Computed values

r²SCAN run on Pb2(BO3)Br (P321) finished: Pb 6s orbital occupancy per atom = 1.8, centroid of the occupied Pb 6s PDOS (E_VBM = 0) = -5.59 eV, Pb 6p orbital occupancy per atom = 1.0, centroid of the occupied Pb 6p PDOS (E_VBM = 0) = -2.72 eV, B 2p orbital occupancy per atom = 1.0, centroid of the occupied B 2p PDOS (E_VBM = 0) = -4.67 eV